First-principles data

Q: What does strained cells' stresses (r2SCAN) give for tetragonal Tl₂MgSiTe₄ (space group No. 121)?
A: The longitudinal modulus, as AMSET was given it is 39 GPa.